Computed values

| formula | space group | system | method | remark | result |
|---|---|---|---|---|---|
| 4H-SiC | - | B-for-Si substitution next to a Cl-for-C substitution, 4H polytype, charge +2, on the Si site with 4 C at 1.88 to 1.89 Å and the C site with 4 Si at 1.88 to 1.90 Å, atom: B with 3 C at 1.64 to 1.65 Å, part of the defect | r2SCAN ΔSCF | such values missed their lab check, which had only other elements | core-level B 1s binding-energy shift (relative to B on Si's site at charge -1) 1.83 eV; initial-state part of the B 1s shift (relative to B on Si's site at charge -1) 1.66 eV; final-state (screening) part of the B 1s shift (relative to B on Si's site at charge -1) 0.17 eV |
| wurtzite BeO | P6₃mc, No. 186 | B-for-Be substitution next to a B-for-Be substitution, charge 0, atom: B with 3 O at 1.51 to 1.69 Å and 1 B at 1.73 Å, part of the defect | r2SCAN ΔSCF | such values missed their lab check, which had only other elements | core-level B 1s binding-energy shift (relative to B on Be's site at charge +1) -2.89 eV; initial-state part of the B 1s shift (relative to B on Be's site at charge +1) -2.35 eV; final-state (screening) part of the B 1s shift (relative to B on Be's site at charge +1) -0.54 eV |